With PBEsol ΔSCF on r2SCAN+rVV10 geometries, we obtain for a surface Cu atom (bonded to 8 Cu, and to 2 C of the adsorbate; 0.2 Å above the adsorbate-free surface's top heavy atom) beside intact adsorbed C2H4 on pristine copper (100) substrate (at a coverage of 0.99/nm²) a binding energy of the Cu 2p3/2 photoemission line (zero at the Fermi level, calibrated using one measured line) of 932.88 eV and a Cu 2p3/2 binding energy shift relative to the substrate peak of 0.07 eV.